Simulation summary

RPBE//rev-vdW-DF2 gives loss of a C atom from CHCCHCC* to the Ir(100) surface, leaving CHCCHC* + C* an activation barrier from the adsorbed reactant of 1.25 eV.

RPBE//rev-vdW-DF2 gives the reaction RhO(EtCp)* → Rh(EtCp)* + O* on Rh(100) (remark: a bond is so stretched that an adsorbate may be little more than its pieces) an activation barrier from the adsorbed reactant of 0.46 eV.